{"compound": "SnZnSeTe", "space_group": "Cm", "system": "neutral Te vacancy, 36-atom cell, from the pure elements", "method": "LDA", "remark": "doubtful: it includes the strain energy of another functional's geometry", "defect formation energy [eV]": 1.25}
{"compound": "Ni5MnSe8", "space_group": "I-4m2", "system": "Cu(Ni) (6-fold site), 1 in 10", "method": "BEEF-vdW", "D(E) averaged from about 0.4 eV below to about 0.4 eV above E_F [states/eV per atom]": 0.628, "spin polarization near the Fermi level [%]": -11.05, "total spin moment per cell [μB]": 1.649, "maximum site-projected spin moment [μB]": 2.082}
{"compound": "Pd6HfSc", "space_group": "P4/mmm", "method": "r²SCAN", "remark": "doubtful", "D(E) averaged from about 0.4 eV below to about 0.4 eV above E_F [states/eV per atom]": 0.304}
{"compound": "WV3Zr2", "space_group": "R-3m", "system": "Va(Zr)^{0}, 24-atom cell", "method": "r²SCAN+D3(BJ)-ATM+SOC", "D(E) averaged from about 0.4 eV below to about 0.4 eV above E_F [states/eV per atom]": 1.329}
{"compound": "InZr2N MAX phase", "system": "P(N), 1 in 8", "method": "r²SCAN", "length of lattice vector a [Å]": 3.338, "unit-cell edge length c [Å]": 14.91, "⟨d⟩ from the doped site to its 6 NNs [Å]": 2.445, "ΔV_atom/V_atom [%]": 2.909}
{"compound": "SnIn2Ni6Sb", "space_group": "P2", "system": "Al(In) (site 2 of 2), 1 in 6", "method": "r²SCAN+rVV10+SOC", "D(E) averaged from about 0.4 eV below to about 0.4 eV above E_F [states/eV per atom]": 0.591}
{"compound": "Ni5O8", "space_group": "C2/m", "method": "HSE06", "remark": "not the ground state", "calculated E_gap [eV]": 1.96}
{"compound": "thortveitite-type indium pyrosilicate", "system": "H(O) (site 3 of 3), 1 in 28", "method": "r²SCAN", "length of lattice vector a [Å]": 6.732, "lattice parameter b [Å]": 8.651, "unit-cell edge length c [Å]": 4.706, "avg. dopant–NN distance [Å]": 1.497, "ΔV_atom/V_atom [%]": 1.291}
{"compound": "AlPd12Mg3", "space_group": "P4/mmm", "system": "v(Mg)^{0} (site 1 of 2), 32-atom cell, from the pure elements", "method": "PET-OMat-S (machine-learned potential)", "defect formation energy [eV]": 3.07}
{"compound": "In2BSb3", "space_group": "I-4m2", "method": "r²SCAN+SOC", "remark": "doubtful: it includes the strain energy of another functional's geometry", "formation energy [eV per atom]": 0.18}
{"compound": "AgSc3Mg2", "space_group": "P4/mmm", "method": "HSE12s", "D(E) averaged from about 0.4 eV below to about 0.4 eV above E_F [states/eV per atom]": 0.693}
{"compound": "antifluorite dimagnesium germanide", "system": "Mo(Mg), 1 in 32", "method": "TPSS", "remark": "doubtful: the moment doesn't fit the electron count, so bands are partly filled on this k-mesh", "total spin moment per cell [μB]": 3.778, "maximum site-projected spin moment [μB]": 2.240}
{"compound": "Sr2CaAu2", "space_group": "P4/mbm", "system": "Sc substituting for Ca, 1 in 6", "method": "HSE06", "remark": "doubtful: it includes the strain energy of another functional's geometry", "substitutional energy [eV]": 0.63}
{"compound": "In2AuPd", "space_group": "P4/mmm", "system": "Mn(Pd), 1 in 8", "method": "r²SCAN+rVV10", "remark": "doubtful", "substitutional energy [eV]": 1.37}
{"compound": "Rb2GeClBr3", "space_group": "Immm", "system": "(100) surface, 12.9 Å film", "method": "HSE06", "calculated E_gap [eV]": 2.14}
{"compound": "magnesium fluorotitanate", "space_group": "R-3", "system": "Sb(Ti), 1 in 4", "method": "LDA", "total spin moment per cell [μB]": 1, "maximum site-projected spin moment [μB]": 0.649}
{"compound": "Cs2PdH6", "space_group": "Fm-3m", "method": "PET-MAD-S 1.6 (machine-learned potential)", "average volume per atom [A^3/atom]": 20.1}
{"compound": "PdTiGe", "space_group": "P-6m2", "system": "(11-20)-oriented surface, 6.4 Å film", "method": "PBEsol", "D(E) averaged from about 0.2 eV below to about 0.2 eV above E_F [states/eV per atom]": 0.860}
{"compound": "Y6As3TeS2", "space_group": "C2/m", "system": "v(As)^{0} (site 1 of 2), 36-atom cell", "method": "r²SCAN", "mean radial displacement of the defect's first coordination shell (positive outward) [Å]": 0.005, "largest displacement magnitude among host-lattice atoms [Å]": 0.080}
{"compound": "AlPt3Y2Si4", "space_group": "P-4m2", "method": "r²SCAN+SOC", "remark": "doubtful", "D(E) averaged from about 0.4 eV below to about 0.4 eV above E_F [states/eV per atom]": 0.258}
{"compound": "CuRb2Cs3Sb2", "space_group": "R-3m", "method": "HSE06", "formation energy [eV per atom]": -0.42}
{"compound": "NbTaSc2O8", "space_group": "I-4", "method": "HSE06", "calculated E_gap [eV]": 4.98}
{"compound": "ScYGe2O7", "space_group": "C2", "system": "v(O)^{0} (site 3 of 4), 33-atom cell, from the pure elements", "method": "MACE-MPA-0 (machine-learned potential)", "defect formation energy [eV]": 3.86}
{"compound": "Ag2AuMg3", "space_group": "P-3m1", "system": "v(Ag)^{0} (site 1 of 3), 36-atom cell, from the pure elements", "method": "MS-B86bl", "remark": "doubtful: it includes the strain energy of another functional's geometry", "defect formation energy [eV]": 0.49}
{"compound": "Hf2BiNaO6", "space_group": "C2/m", "system": "vanadium-for-hafnium substitution, 1 in 6", "method": "HSE06", "remark": "doubtful: differences from other cells or methods may come from unequal k-meshes, smearings or other settings", "maximum site-projected spin moment [μB]": 0.770}
{"compound": "Rh6ScP4", "space_group": "P-6", "method": "LDA", "D(E) averaged from about 0.4 eV below to about 0.4 eV above E_F [states/eV per atom]": 0.477}
{"compound": "beta-YDS", "space_group": "C2/m", "system": "Pd(Y), 1 in 6", "method": "WC", "total spin moment per cell [μB]": 1, "maximum site-projected spin moment [μB]": 0.588}
{"compound": "Hg2SSe", "space_group": "I-42d", "system": "As substituting for Se, 1 in 10", "method": "PBEsol+D3", "remark": "doubtful: it includes the strain energy of another functional's geometry", "substitutional energy [eV]": 1.12}
{"compound": "Ti4Ta4W3", "space_group": "C2/m", "system": "(110) surface, 13.4 Å film", "method": "r²SCAN+SOC", "remark": "doubtful: it includes the strain energy of another functional's geometry", "surface energy σ [J m-2]": 2.74}
{"compound": "SnIrLu", "space_group": "P-62m", "system": "(10-10)-oriented surface, 6.4 Å film", "method": "r²SCAN", "WF [eV]": 3.72}
{"compound": "ZrS2Br2", "space_group": "C2/m", "system": "ultrathin sheet, 1 layer", "method": "r²SCAN+D3(BJ)", "formation energy [eV per atom]": -1.48}
{"compound": "PbPdLa", "space_group": "P-62m", "system": "(10-10)-oriented surface, 20.1 Å film", "method": "HSE06", "remark": "doubtful: it includes the strain energy of another functional's geometry", "surface energy σ [J m-2]": 1.03}